[optB88-vdW] BaMgCuSe3 [Cmcm, #63]: density of states N(E) averaged over approximately E_F ± 0.4 eV = 0.654 states/eV per atom
[HSE] NbTi5Si6 [Immm, #71], neutral Nb antisite on the Ti site (Nb_Ti) (site 1 of 3), supercell of 24 atoms: density of states N(E) averaged over approximately E_F ± 0.4 eV = 0.410 states/eV per atom
[r2SCAN+rVV10] RuIrCo [I4mm], Pd substituting for Ru, 1 in 9: density of states N(E) averaged over approximately E_F ± 0.4 eV = 1.099 states/eV per atom, electron spin polarization in an energy window around E_F = -11.65 %, total spin magnetic moment of the cell = 17.88 Bohr magnetons, maximum local spin moment = 1.854 Bohr magnetons
[GGA-PBEsol] W5MoIr5Cu [Pm, #6], vanadium atom occupying a W lattice site (site 5 of 5), on 1 of 10 sublattice sites: density of states N(E) averaged over approximately E_F ± 0.4 eV = 0.629 states/eV per atom